| compound | symmetry | case | theory | remark | result |
|---|---|---|---|---|---|
| BaW7O9 | P4/mmm | - | r²SCAN | - | average DOS within approximately ±0.4 eV of the Fermi level 0.538 states/eV per atom |
| Ba2CoPtN | P4/mmm | at 2 gigapascals | r²SCAN | - | average DOS within approximately ±0.4 eV of the Fermi level 0.327 states/eV per atom; largest local magnetic moment (spin contribution) 1.418 μ_B |
| NpNi2 | R-3m | - | HSE | - | average DOS within approximately ±0.4 eV of the Fermi level 0.403 states/eV per atom; largest local magnetic moment (spin contribution) 3.435 μ_B |
| Ni4V2Ge5 | Ibam | - | r²SCAN | - | average DOS within approximately ±0.4 eV of the Fermi level 0.638 states/eV per atom |
| Ca2PdGa3 | Fmmm | - | r²SCAN | - | average DOS within approximately ±0.4 eV of the Fermi level 0.467 states/eV per atom |
| SnTeSe | P3m1 | - | rev-vdW-DF2 | - | average DOS within approximately ±0.4 eV of the Fermi level 0.429 states/eV per atom |
| Sn2Si5C6Ge | R3m | at 2.5 gigapascals | GFN1-xTB (tight binding) | - | average DOS within approximately ±0.4 eV of the Fermi level 0.074 states/eV per atom |
| CrAl2 | Pnma | NM calculation | GGA-PBEsol | - | average DOS within approximately ±0.4 eV of the Fermi level 0.937 states/eV per atom; energy relative to the FM-initialized state 132.8 meV per Cr atom |
| WAg12 | Im-3 | - | GGA-PBEsol | - | average DOS within approximately ±0.4 eV of the Fermi level 0.546 states/eV per atom |
| V4MnMo3 | Im-3m | - | r²SCAN-L | - | average DOS within approximately ±0.4 eV of the Fermi level 0.734 states/eV per atom |
| Y6As2SbBi3 | C2/m | - | AM05 | - | average DOS within approximately ±0.4 eV of the Fermi level 0.178 states/eV per atom |
| Au3Ag4Cu2Bi3 | P3m1 | lattice fixed to that of Au3Ag4Cu2Sn3 | HSE | - | average DOS within approximately ±0.4 eV of the Fermi level 0.288 states/eV per atom |
| In2Au4BiSb | Amm2 | uniaxially strained by +0.8% along [010] | GGA-PBEsol | - | average DOS within approximately ±0.4 eV of the Fermi level 0.382 states/eV per atom; axial stress under uniaxial loading (tensile positive) 0.297 GPa |
| spinel Ni3Se4 | - | +1.5% equibiaxial strain in (001) | OFR2 | - | average DOS within approximately ±0.4 eV of the Fermi level 0.650 states/eV per atom |
| Cr2CdC | Cm | ++− spin pattern | r²SCAN | - | average DOS within approximately ±0.4 eV of the Fermi level 0.530 states/eV per atom; electron spin polarization in an energy window around EF -21.85 % |
| Nb7Co6 | R-3m | at 12 gigapascals | r²SCAN | - | average DOS within approximately ±0.4 eV of the Fermi level 0.943 states/eV per atom |
| Zr2TiMo9 | Immm | - | HSE | - | average DOS within approximately ±0.4 eV of the Fermi level 0.518 states/eV per atom |
| Li3PtPd8 | R-3m | - | GGA-PBEsol | - | average DOS within approximately ±0.4 eV of the Fermi level 0.698 states/eV per atom; arithmetic mean of the Voigt and Reuss shear moduli 42.98 GPa; VRH Young's modulus 115.7 GPa; c11 193.1 GPa; c12 82.85 GPa; c13 82.22 GPa |
| ZrTiFe2Ir2Ga2 | I222 | - | LDA | - | average DOS within approximately ±0.4 eV of the Fermi level 0.435 states/eV per atom |
| IrPt4Ni3Si4 | Pm | - | GGA-PBEsol | - | average DOS within approximately ±0.4 eV of the Fermi level 0.247 states/eV per atom |
| Y6Rh2Al5SnGe4 | Amm2 | - | GGA-PBEsol | - | average DOS within approximately ±0.4 eV of the Fermi level 0.367 states/eV per atom |
| Hf5MoC4N2 | C2/m | - | BEEF-vdW | - | average DOS within approximately ±0.4 eV of the Fermi level 0.263 states/eV per atom |
| hexagonal Laves phase YOs2 | - | +3.6% equibiaxial strain in (0001) | r²SCAN | - | average DOS within approximately ±0.4 eV of the Fermi level 0.952 states/eV per atom; E_strained − E_unstrained 30.70 meV per atom; average in-plane stress (tensile positive) 8.132 GPa |
| HfZrTiNi4As3P | Pm | - | r²SCAN | doubtful: the average over energy may be far from the value at the Fermi level itself, and can even change the other way | average DOS within approximately ±0.4 eV of the Fermi level 0.369 states/eV per atom |